- As3 P1 Si2 Zn2 (space group No. 5), point defect Vac(As), site 4c at 0.25 0.76 0.26, in the growth that favours it most: r2SCAN with HSE06 band edges formation energy for E_F in the middle of the band gap 2.36 eV
- K3PaSn2S6 (space group C2/m), Zr on Pa's site, in the growth that favours it most: r2SCAN+rVV10 with HSE06 band edges formation energy for E_F in the middle of the band gap -0.09 eV
- Au2 O10 Se3 (space group No. 36), point defect Co(Au), in equilibrium with the phases into which the crystal would decompose: r2SCAN+rVV10 with HSE06 band edges formation energy for E_F in the middle of the band gap 0.97 eV
- cadmium zinc selenide CdZn₃Se₄ (space group No. 115), point defect Se(Zn), site 1d at 0 0 0.5, in the growth that favours it most: r2SCAN+rVV10 with HSE06 band edges formation energy for E_F in the middle of the band gap 1.70 eV